Computed values

(101) orthorhombic rhodium monosilicide surface (Pnma, orthorhombic), outer planes as cut: Rh2/Rh2/Si/Si at depths of 0.0/1.7/1.9/2.4 Å, axes: 5.6 × 3.1 × 6.4 Å by r²SCAN+rVV10//rev-vdW-DF2 (remark: not checked against measurements) -> work function φ 4.35 eV
amorphous InGaZnO4 generated with a cooling rate of 3 K/ps, O atom (neighbours Ga at 1.86 Å (which has 4 O), Zn at 2.02 Å (4 O), Zn at 2.08 Å (4 O), Zn at 2.17 Å (4 O); 2.56 Å from the defect) at an O vacancy (charge +2; the missing O was bonded to 1 In and 2 Ga; nearest metals Ga at 2.4 Å, Zn at 2.7 Å, Ga at 2.7 Å, In at 2.8 Å and Zn at 2.8 Å), 1 eV broadening, energy scale calibrated to ZnO's measured peak by LAK with a full core hole on r²SCAN geometries (remark: such values missed their lab check; a learned potential made the glass) -> photon energy at which the O K-edge absorption cross section first reaches 0.25 Mb 531.95 eV, O K-edge absorption centroid position in the 528–548 eV window 538.37 eV, O K-edge XANES peak energy (peak 1 of 3) 534.0 eV, energy of the 2nd of 3 peaks in the O K-edge XANES 543.6 eV, O K-edge XANES peak position (peak 3 of 3) 547.1 eV
amorphous SiO2 with 4.1 OH per nm², band of the bend of OH bonded to Si (mixed with the Si-O stretch of OH bonded to Si; the higher in wavenumber of 2 such; one mode per cell) at the reacting site before the step O-H* + O-HfCl3* → (O)2HfCl2* + HCl (earlier: HfCl4 binds at O-H and loses Cl as HCl), 1.5 nm² cell by DFT (PBEsol) (remark: not checked against measurements; one small patch, and a learned potential made the glass; rough, from few k-points) -> in-plane IR intensity per cell (x + y) 180 km/mol
Σ13 (320)[001] symmetric tilt grain boundary in rock-salt TaC by DFT (r2SCAN) -> minimum C–C separation 2.72 Å, d_min(C-Ta) 2.06 Å, minimum Ta–Ta separation 2.91 Å
clean Si(100)-p(2×2) with buckled dimers, Cl atom (in ClMoO2; bonded to Mo) of the adsorbed product of the step MoO2Cl2 → MoO2Cl* + Cl*, coverage 0.85 per nm² by r²SCAN ΔSCF on r²SCAN+rVV10 geometries (remark: its lab check passed, but had no case like this; the product may have lower forms; less sure, as electrons probably drifted into a level that the hole pulls down) -> EB(Cl 2p3/2) (adsorbate-free surface E_vac = 0, calibrated to one experimental line) 203.93 eV
an adlayer of Cp on Al-terminated γ-TiAl(110), 1.37 nm² cell by r²SCAN+rVV10//rev-vdW-DF2 (remark: not checked against measurements; the slab's lower magnetic state isn't used) -> mean formation energy per adsorbate at 0.7 per nm², against CH4(g) and H2(g) 6.08 eV, mean formation energy per adsorbate at 1.5 per nm², against CH4(g) and H2(g) 6.08 eV, mean formation energy per adsorbate at 2.2 per nm², against CH4(g) and H2(g) 6.15 eV, mean formation energy per adsorbate at 2.9 per nm², against CH4(g) and H2(g) 6.21 eV, mean formation energy per adsorbate at 3.7 per nm², against CH4(g) and H2(g) 6.35 eV
amorphous HfO2 with 6.7 OH per nm², reaction Hf(NMe2)4 → HfC8H24N4(H)* (in which the surface's O-H bond parts, with what it took from the surface in brackets; Hf(NMe2)4 = tetrakis(dimethylamido)hafnium) at a full inhibitor layer of butylamine (bound by BuNH2 + OH* → C4H10N* + H2O; 4.2 per nm²), less one molecule per cell,, 1.19 nm² cell, gas at 10 Pa by transition-state theory on rev-vdW-DF2//r²SCAN+rVV10 (remark: not checked against measurements; from a constrained structure, not a true saddle; one patch of a glass that a learned potential made; the top may be a constrained point on the way into the layer; with estimated vibrations) -> log10(k/s⁻¹) from the adsorbed state at 250 °C -2.8
4H-SiC (P63mc), O migration by the interstitial mechanism, path: the lowest for long-range travel within one plane, charge 0 by DFT (PBEsol) (remark: not checked against measurements) -> barrier height for migration 2.61 eV
Pca21-phase Hf0.5Zr0.5O2 doped with 6.25% Gd and 6.25% Sc (cation-site basis) and containing 3.12% compensating O vacancies (O-site basis), stress-free, one quasi-random Hf14Zr14Gd2Sc2O62 cell by HSE06 on r²SCAN+rVV10 geometries (remark: not checked against measurements; the polar phase is strongly distorted; 4f levels left out) -> theoretical bandgap energy (counting any defect levels) 5.46 eV
monoclinic ZrO2 (P21/c), interstitial H, in its lowest form at each charge by hybrid DFT (HSE06) (remark: not checked against measurements) -> lowest eigenvalue of the elastic dipole tensor in charge state +1, with the Fermi level at the VBM (positive for lattice expansion) -1.5 eV, middle eigenvalue of the elastic dipole tensor, charge state +1, EF at the valence band maximum (positive for lattice expansion) 1.6 eV, maximum eigenvalue of the elastic dipole tensor Pij for q = +1 and EF = E_VBM (positive = expansive) 5.4 eV
α-Al2O3 (R-3c), interstitial Fe, with the pure elements as reservoirs by rev-vdW-DF2 with HSE06 band edges (remark: a lower state may be missing; not checked against measurements) -> formation energy (EF = Eg/2) 5.64 eV, lowest-formation-energy charge state at midgap 2 e
aqueous cleavage of the Si-N bond of SiF3-NHSiH3 (a cluster model of silicon nitride) by acetic acid, 3 further explicit waters, etchant at 1 mol/L, associative path by ωB97M-V/SMD//B3LYP-D4 (remark: this method missed its lab check; no saddle was found, so a constrained structure stands in for it) -> Eel(TS1, Si-O formation) − Eel(separated reactants) -25.6 kJ/mol
reaction Al(N(CH3)2)2(Me-amd)* → Al(N(CH3)2)2* + Me-amd* on Al-terminated θ-CuAl2(001), Me-amd: N,N'-dimethylacetamidinate by rev-vdW-DF2 (remark: this method missed its lab check) -> activation barrier relative to the adsorbed reactant 0.72 eV, saddle-point energy with respect to the gaseous reactant -1.85 eV
a 4-layer stack of MoSe2 in AbA BcB CbC BcB stacking, sites lettered from the bottom, anions in capitals by r²SCAN+rVV10 -> van der Waals gap between the facing atomic planes of layers 1 and 2 from the bottom 3.252 Å, van der Waals gap between the facing atomic planes of layers 2 and 3 from the bottom 3.248 Å, van der Waals gap between the facing atomic planes of layers 3 and 4 from the bottom 3.255 Å
Mo/N-terminated β-Mo2N(001) with adsorbed Mo(HCl)(NH2)Cl4 by optB88-vdW//rev-vdW-DF2 (remark: the same calculation in rev-vdW-DF2 missed its lab check; some starts fell apart, so it may be short-lived) -> formation energy relative to Mo(s), HCl(g), NH3(g) and H2(g) -5.08 eV
amorphous oxide with a metal composition of In:Ga:Zn = 2:3:1, O atom (bonded to 1 In, 1 Ga and 2 Zn; 3.98 Å from the defect) at an O vacancy holding one H (charge -1; as H on metal; the missing O was bonded to 1 In and 2 Ga; nearest metals Ga at 2.0 Å, In at 2.1 Å, Ga at 2.2 Å, Ga at 2.6 Å and Ga at 3.4 Å) by HSE06 on r²SCAN geometries (remark: such values missed their lab check; a learned potential made the glass; it may ionize in a larger cell; metals trap two of the electrons, and in HSE06 such forms are almost never as stable as charge +1; the sign means little, as η is near 1) -> electric quadrupole coupling constant C_Q of the O-17 nucleus 3.09 MHz
wz-GaN:Ca,Hf with 16.7% Ca and 16.7% Hf as percentages of all cation sites, stress-free, one quasi-random Ga32Ca8Hf8N48 cell, single domain by r²SCAN+rVV10 (remark: not checked against measurements) -> elastic modulus C11 248 GPa, elastic modulus C12 126 GPa, elastic modulus C13 113 GPa, elastic modulus C33 222 GPa, elastic modulus C44 66 GPa
gas-phase reaction [InH2(OEt)]2 → 2 InH2(OEt) by a collision-limit estimate on ωB97M-V//PBE0-D3(BJ) (remark: not checked against measurements) -> upper bound on log10(k∞/s⁻¹) at 200 °C -3.3, upper bound on log10(k∞/s⁻¹) at 300 °C 0.8, upper bound on log10(k∞/s⁻¹) at 400 °C 3.7
gas-phase EI fragmentation pathway CuCl(N2) + e⁻ → Cu(N2) + Cl⁺ + 2e⁻ by r²SCAN-D4//ωB97X-D3(BJ) (remark: not checked against measurements; a ligand is only loosely held, with no true bond) -> thermodynamic threshold (T = 0 K) 18.22 eV
Σ3 (111)[1-10] symmetric tilt grain boundary (coherent twin) in fcc Al by DFT (r2SCAN) (remark: this method missed its lab check) -> grain boundary energy (γgb) 0.067 J m⁻², interfacial excess volume per unit area 0.03 Å
hexagonal Ti6Si2B (P-62m, hexagonal), r2SCAN structure by hybrid DFT (HSE06) -> mean Fermi velocity vF 4.18 ×10⁵ m/s
rutile TiO2–GeO2 with (001) superlattice ordering, 3 and 1 cation planes in turn, stress-free, space group Amm2, the ideal rutile cell's axes a ≤ b, single domain at 0 K and fixed strain by r²SCAN+rVV10 with PBEsol's Born charges and ε∞ (remark: this method missed its lab check; the cell is polar, so this may be a frozen ferroelectric's response; undoped rutile TiO2 comes out much too soft) -> Tr(ε_static)/3 79.3, static k value (out of plane) 107, static k-value in the a direction 65.3, total (electronic + ionic) dielectric constant along b 65.3, static permittivity εc 107
dissociative electron capture by gaseous CFClBr to give CFBr + Cl⁻ by B2GP-PLYP-D3(BJ)//ωB97X-D3(BJ) (remark: not checked against measurements) -> thermodynamic threshold (T = 0 K) -0.90 eV
a shorted capacitor of wurtzite AlN (0001) between NbN(110) electrodes, 8 cation planes thick, rock-salt NbN strained to fit the film, abrupt single-domain model by PBEsol on r²SCAN+rVV10 geometries (remark: the same calculation in HSE06 missed its lab check) -> conduction-band offset from the electrode Fermi level (P away from the interface) 2.53 eV, Schottky barrier for electrons ΦBn (P toward the contact) 1.88 eV, Schottky barrier for holes ΦBp (P away from the contact) 1.67 eV, Schottky barrier for holes ΦBp (P toward the contact) 2.32 eV
(321) twin boundary in rutile SnO2 by DFT (r2SCAN) -> shortest O–O interatomic distance 2.49 Å, shortest O–Sn separation 2.02 Å, shortest Sn–Sn interatomic distance 3.16 Å
dissociation of adsorbed O2 into 2 O adatoms on Ir(111) with CH2CHCH2 preadsorbed at 2.9 nm⁻², 1.03 nm² cell by rev-vdW-DF2 (remark: this method missed its lab check on clean surfaces' barriers; any barrier to entering the layer is left out) -> saddle-point energy with respect to the gaseous reactant -1.76 eV
the reaction RhH(PF3)4(g) + 1/3 CH3CH2I(g) → Rh(s) + 4 PF3(g) + 1/6 I2(g) + 2/3 CH4(g) by rev-vdW-DF2 (remark: this method missed its lab check, putting depositions too far uphill) -> ΔEel for the reaction 1.48 eV, free energy of reaction, ΔGr, at 200 °C and a partial pressure of 1 bar for each gas -1.28 eV, free energy of reaction, ΔGr, at 300 °C and a partial pressure of 1 bar for each gas -1.81 eV, free energy of reaction, ΔGr, at 400 °C and a partial pressure of 1 bar for each gas -2.32 eV
La/Al co-doped SrTiO3 perovskite (1 La replacing Sr and 1 Al replacing Ti per 4 f.u.), lowest arrangement found, (001) film at +1% biaxial strain, space group P1, pseudocubic axes a ≤ b by DFT-LDA (remark: not checked against measurements; for one orientation of the dopants; omits the quantum motion that keeps real SrTiO3 non-polar; includes local shifts around the defects) -> average Ti polar off-centering along a 0.019 Å, average polar displacement of Ti along b 0.005 Å, average polar displacement of Ti along c 0.007 Å
defect complex V_O + 2 H near the heterointerface of an amorphous HfO2 film on amorphous In2O3, 5.4 Å into the amorphous HfO2 from interface 1 by DFT (r2SCAN) (remark: one site in one model; one charge is only metastable; the same calculation in HSE06 missed its lab check) -> +2/0 trap level above the valence band edge of amorphous In2O3 2.23 eV
polar orthorhombic (Pca21) Hf0.5Zr0.5O2 with Sc on 6.25% of the cation sites and compensating vacancies on 1.56% of the O sites, (001) film at +2% biaxial strain, one quasi-random Hf15Zr15Sc2O63 cell by DFT (PBEsol) (remark: not checked against measurements) -> theoretical bandgap energy (counting any defect levels) 3.48 eV
Si–C bond scission by water in the low-k SiOCH cluster model Si(OH)3–CH3 under aqueous conditions, 3 further explicit waters, in pure water, associative path by ωB97M-V/SMD//B3LYP-D4 (remark: this method missed its lab check) -> gas-phase electronic energy component of the Gibbs free energy of activation at 25 °C 144.5 kJ/mol, continuum solvation contribution to the Gibbs energy of activation at 25 °C 6.8 kJ/mol, zero-point vibrational energy (ZPVE) contribution to the Gibbs energy of activation at 25 °C 6.0 kJ/mol, thermal enthalpy component of the free energy barrier at 25 °C -6.3 kJ/mol, entropy term (-TΔS) of the free energy barrier at 25 °C 56.9 kJ/mol
amorphous MoO3 with 4.1 OH per nm² (a model of molybdenum's native oxide), reaction OH* + H2 → H* + H2O, 1.46 nm² cell by HSE06-D3(BJ)//r²SCAN+rVV10 (remark: not checked against measurements; one patch of a glass that a learned potential made; other bonds change too) -> reaction energy between isolated reactants and isolated products 1.99 eV, by-product desorption energy 0.95 eV